DFT results

Crystal, Symmetry, Case, Theory, Remark, Result
Cs2LiGaH4F2, C2/m, -, LDA, -, calculated band gap 2.3 eV
CdH2, Fm-3m, "(111) surface, 17.5 Å film", r²SCAN, "doubtful: the cells may differ in a second way, such as a distortion that only some of them made, so their differences needn't come from the stated change", surface energy -0.6 J/m2